AM05 predicts that InGa$_{2}$Al$_{3}$Sb$_{6}$ in Pmm2 has a theoretical smallest direct gap of 0.390 eV.

PET-OMat-S (machine-learned potential) gives Zr4LiCu in Cmmm (remark: without LO-TO splitting) a highest optical phonon frequency at Γ of 392 cm^-1.

HSE06 gives CdRhNiTl in F$\bar{4}$3m a formation energy per atom of 0.0 eV per atom.

vdW-DF predicts that RhAu in I41/amd has a theoretical electronic band gap of 0.0 eV.